Simulation summary

Within an independent-particle absorption spectrum (r²SCAN+U, shifted to HSE06's gap), YTi2O5 (space group Pmn21) (gap: HSE06, wavelength: 589, thickness: 500) is found to have a calculated absorption onset relative to the band gap of 0.37 eV, an index of refraction at 589 nm of 2.49 and a birefringence at 589 nm of 0.702.